Computed values

the 180° domain wall on (010) in polar orthorhombic (Pca21) ZrO2, with the tetragonal pattern kept and the polar layers shifted by half a cell, strained across the polar axis by 0% along a and -3% along b by r²SCAN+rVV10 → mean bond length of Zr (inside a domain) 2.149 Å, mean bond length of Zr (at the wall) 2.185 Å, mean bond length of Zr (at the moving wall's transition state) 2.232 Å